Calculated properties

r2SCAN+U gives Bi14Mg3Ni5As2O48 (P2) a theoretical band gap of 0.05 eV.
r2SCAN predicts that the (100) surface of La8PtTa6MoO32 (P1) (remark: may be polar) has a surface energy of 1.11 J/m².
r2SCAN predicts that Cs<sub>2</sub>HfO<sub>3</sub> (Cmce) has a theoretical band gap of 4.04 eV.
r2SCAN predicts that L12-ordered CrPt<sub>3</sub> has a theoretical band gap of 0.00 eV.
r2SCAN gives CsTlGa2S4 (C2/c) a net magnetic moment of 0.00 μB per atom.
r2SCAN predicts that the (1 1 0) face of KMnSe<sub>2</sub> (I-4m2) has a surface energy of 0.26 J/m².
r2SCAN, without spin-orbit coupling, at 300 K gives scheelite-type yttrium orthoarsenate a density-of-states mass of the electrons of 0.53 mₑ and a density-of-states mass of the holes of 7.82 mₑ.
r2SCAN+rVV10 gives Nb<sub>14</sub>C<sub>6</sub>NTe<sub>7</sub>Se<sub>7</sub> (P3) a density of 7.28 g/cm³, an energy above competing phases of 11 meV/atom, a cohesive energy of 6.01 eV/atom and a states at Fermi level of 0.30 per eV per atom.
r2SCAN+rVV10 gives CsPd<sub>5</sub>SnTe<sub>2</sub> (P4/mmm) a formation energy of -0.62 eV per atom.
r2SCAN predicts that Hf<sub>2</sub>NbC<sub>2</sub> (C2/c) has a theoretical band gap of 0.00 eV.
r2SCAN gives Ba3IrTe5 (P63/mcm) a density of 6.65 g/cm³, an energy above competing phases of 197 meV/atom, a cohesive energy of 4.06 eV/atom and a states at Fermi level of 0.07 per eV per atom.
HSE06 predicts that Ca<sub>3</sub>Mg<sub>21</sub>Ti<sub>4</sub>O<sub>32</sub> (Cmmm) has a theoretical band gap of 5.46 eV.
r2SCAN gives the (111) surface of FeNiGa6 (Pmn21) (remark: on the FeGa2 side of (111), with the saddle 0.72 eV below the gas) a barrier to splitting gaseous H2 in r2SCAN of 0 eV.
r2SCAN predicts that the (0 1 -1) face of Li<sub>7</sub>AlNb<sub>2</sub>O<sub>10</sub> (P-1) (remark: may be polar) has a surface energy of 1.06 J/m².
HSE06 gives CuHg<sub>2</sub>Cd<sub>8</sub>MoTe<sub>8</sub>Se<sub>4</sub> (Cm) a theoretical least direct gap of 0.85 eV.
r2SCAN gives Hf<sub>8</sub>Zr<sub>13</sub>Nb<sub>6</sub>N<sub>27</sub> (Fm-3m) a net magnetic moment of 0.00 μB per atom.